Calculated properties

crystal	case	measured	method	E_surf [J/m2]
hexagonal WC	(0001) surface plane, a half layer of C termination above W	WC (P-6m2): mean surface energy 2.8 J/m²	r²SCAN	4.7